Calculated properties

Q: What does r2SCAN+rVV10 give for hexagonal GeSb4Te7 (P-3m1)?
A: The lattice constant a is 4.269 Å, the lattice constant c is 24.07 Å, the density is 6.349 g/cm³, the mean distance to the nearest neighbour is 3.006 Å, the shortest distance from Sb to its first shell of neighbours is 2.993 Å and the longest distance from Sb to its first shell of neighbours is 3.175 Å.
Experimentally, it has a = 4.21, c = 23.65 Å (hexagonal) and a density of 6.503 g/cm³ (trigonal, calculated from lattice parameters).

Task: estimate the r²SCAN result for hexagonal Fe3Sn ([1-100] axis strained uniaxially by -1%).
Answer: lattice constant a 5.446 Å, lattice constant c 4.359 Å, density 8.431 g/cm³, mean distance to the nearest neighbour 2.535 Å, shortest distance from Sn to its first shell of neighbours 2.727 Å and longest distance from Sn to its first shell of neighbours 2.781 Å
As measured, unstrained Fe3Sn (D0_19, P63/mmc) has a = 5.46, c = 4.36 Å (phase stable 760-900 C).

Q: What does PBEsol give for SrAu5Zn (No. 119)?
A: The lattice constant a is 7.107 Å, the lattice constant c is 5.283 Å, the density is 14.16 g/cm³ and the mean distance to the nearest neighbour is 2.782 Å.

Q: What does r²SCAN give for Sc2InAl2N5 (No. 160)?
A: The lattice constant a is 3.084 Å, the lattice constant c is 37.83 Å, the density is 5.254 g/cm³ and the mean distance to the nearest neighbour is 2.160 Å.